Calculated properties

rev-vdW-DF2 on r2SCAN+rVV10 geometries predicts that one NO molecule in a-SiO2 with a low mass density (remark: not checked against measurements; the glass is a bond-switching model; the search can miss sites where the gas takes an electron or reacts; in some cells what the saddle joins is unconfirmed, or the top is approximate, as no saddle converged) has a median percolation barrier for permeation through 5 glass cells, each measured from the free gas of -0.14 eV and a median percolation barrier for diffusion through 5 glass cells, each measured from its deepest site of 0.15 eV.

PBE0-D3(BJ) on r2SCAN+rVV10 geometries predicts that one Ne atom in TiSi2O6 glass (at one cell's bottleneck, in a ring of 2 Ti, 4 Si and 6 O atoms, centred 1.91 Å from the nearest atom of the undisturbed glass, closest contact Ne to O 2.45 Å) (remark: not checked against measurements; a learned potential made the glass) has an energy barrier for permeation from the gas phase to the highest saddle point on the most favourable path through the glass of 0.49 eV.

r2SCAN on r2SCAN+rVV10 geometries predicts that one triplet O2 molecule in amorphous Nb2O5 (at one cell's bottleneck, in a ring of 5 Nb and 5 O atoms, centred 2.16 Å from the nearest atom of the undisturbed glass, closest contact O to O 2.47 Å) (remark: not checked against measurements; a learned potential made the glass; the search can miss sites where the gas takes an electron or reacts) has an energy barrier for permeation from the gas phase to the highest saddle point on the most favourable path through the glass of 1.60 eV and a migration barrier from the lowest-energy site to the highest saddle point on the most favorable path through the glass of 1.47 eV.

rev-vdW-DF2 on r2SCAN+rVV10 geometries predicts that one He atom in borosilicate glass with a 4:15 molar ratio of boron to silicon (model composition Si30B8O72) (at one cell's bottleneck, in a ring of 8 Si and 8 O atoms, centred 2.14 Å from the nearest atom of the undisturbed glass, closest contact He to O 2.36 Å) (remark: not checked against measurements; the glass is a bond-switching model) has an energy barrier for permeation from the gas phase to the highest saddle point on the most favourable path through the glass of 0.27 eV and a migration barrier from the lowest-energy site to the highest saddle point on the most favorable path through the glass of 0.30 eV.

rev-vdW-DF2 on r2SCAN+rVV10 geometries gives one H2 molecule in GeSe2 glass (in the limiting constriction of one cell, whose centre lies 2.59 Å from the nearest atom of the undistorted network, shortest contact 2.77 Å for H···Se) (remark: not checked against measurements; a learned potential made the glass) an energy barrier for permeation from the gas phase to the highest saddle point on the most favourable path through the glass of 0.32 eV and a migration barrier from the lowest-energy site to the highest saddle point on the most favorable path through the glass of 0.47 eV.

PBE0-D3(BJ) on r2SCAN+rVV10 geometries gives one N2 molecule in InGaZnO4 glass (at one cell's bottleneck, in a ring of 4 Ga, 1 In, 1 Zn and 6 O atoms, centred 1.24 Å from the nearest atom of the undisturbed glass, closest contact N to O 2.04 Å) (remark: not checked against measurements; a learned potential made the glass; bonds of the glass change; a lower path may be missing) an energy barrier for permeation from the gas phase to the highest saddle point on the most favourable path through the glass of 4.60 eV and a migration barrier from the lowest-energy site to the highest saddle point on the most favorable path through the glass of 2.92 eV.

r2SCAN+rVV10 predicts that one N2 molecule in Ga2O3 glass (in the limiting constriction of one cell, whose centre lies 1.81 Å from the nearest atom of the undistorted network, shortest contact 2.26 Å for N···O) (remark: not checked against measurements; a learned potential made the glass; bonds of the glass change; for the intact gas, which may also react with the glass; the barrier is only a lower bound for its path) has an energy barrier for permeation from the gas phase to the highest saddle point on the most favourable path through the glass of 3.42 eV, a migration barrier from the lowest-energy site to the highest saddle point on the most favorable path through the glass of 2.54 eV and a zero-point energy correction to the permeation barrier of 0.07 eV.

r2SCAN on r2SCAN+rVV10 geometries predicts that one H2 molecule in WO3 glass (remark: not checked against measurements; a learned potential made the glass; its cells are open ones, with large voids; in some cells a lower path may be missing, or the top is approximate, as no saddle converged) has a median percolation barrier for permeation through 3 glass cells, each measured from the free gas of -0.01 eV.